DFT results

At the r2SCAN ΔSCF on r2SCAN+rVV10 geometries level, an O atom (bonded to C and Si; accepting an H bond from O) of intact adsorbed SiPh(OMe)3 on a-Al2O3 with OH coverage of 7.2 nm⁻² (coverage 0.45 per nm²) (remark: its lab check passed, but had no case like this; one small patch, and a learned potential made the glass; the surface is metastable, as it has a lower form) shows an EB(O 1s) (adsorbate-free surface E_vac = 0, calibrated to one experimental line) of 538.24 eV, an O 1s relative binding energy (substrate line set to zero) of 2.21 eV, an initial-state O 1s chemical shift referenced to the substrate signal of 1.72 eV and a ΔBE_final(O 1s) vs. substrate peak of 0.49 eV. At the PBEsol ΔSCF on r2SCAN+rVV10 geometries level, a surface O atom (bonded to 2 Hf, and to Zr of the adsorbate; 0.1 Å above the adsorbate-free surface's top heavy atom) beside the adsorbed product of the step ZrCp(NMe2)3 → Zr(C5H5)(NMe2)2* + NMe2* on bare monoclinic HfO2(-111) (coverage 0.76 per nm²) (remark: its lab check passed, but had no case like this; the product may have lower forms) shows an EB(O 1s) (adsorbate-free surface E_vac = 0, calibrated to one experimental line) of 535.50 eV and an O 1s relative binding energy (substrate line set to zero) of -0.15 eV. At the HSE06 ΔSCF on r2SCAN+rVV10 geometries level, a surface O atom (bonded to 3 Zr, and to Si of the adsorbate; 0.8 Å below the adsorbate-free surface's top heavy atom) beside intact adsorbed SiHCl3 on hydroxylated monoclinic ZrO2(-111), with 4.5 bridging OH per nm² (coverage 0.75 per nm²) (remark: its lab check passed, but had no case like this; at best metastable, as a reacted form is lower; a bond of the surface opens) shows an EB(O 1s) (adsorbate-free surface E_vac = 0, calibrated to one experimental line) of 535.29 eV and an O 1s relative binding energy (substrate line set to zero) of 0.66 eV. According to r2SCAN ΔSCF on r2SCAN+rVV10 geometries, a surface O atom (bonded to Si, and to Hf of the adsorbate; 0.4 Å below the adsorbate-free surface's top heavy atom) beside the adsorbed product of the step O-Hf(NEtMe)3* + HCOOH → O-Hf(NEtMe)2(O2CH)* + HNEtMe (earlier: Hf(NEtMe)4 binds at O-H and loses NEtMe as HNEtMe) on (101) surface of α-cristobalite SiO2 with a single-silanol density of 4.9 nm⁻² (coverage 0.61 per nm²) (remark: its lab check passed, but had no case like this; the product may have lower forms) has an EB(O 1s) (adsorbate-free surface E_vac = 0, calibrated to one experimental line) of 536.78 eV, an O 1s relative binding energy (substrate line set to zero) of -1.19 eV, an initial-state O 1s chemical shift referenced to the substrate signal of -0.50 eV and a ΔBE_final(O 1s) vs. substrate peak of -0.69 eV. At the HSE06 ΔSCF on r2SCAN+rVV10 geometries level, an O atom (in C5HF6O2; bonded to C, and to Zn of the surface; one of 2 alike) of reacted hexafluoroacetylacetone (enol) (split into C5HF6O2 (on Zn) and H (on O)) on clean (10-10) surface of wurtzite ZnO (coverage 0.75 per nm²) (remark: its lab check passed, but had no case like this; other products may be lower) shows an EB(O 1s) (adsorbate-free surface E_vac = 0, calibrated to one experimental line) of 537.29 eV and an O 1s relative binding energy (substrate line set to zero) of 1.92 eV.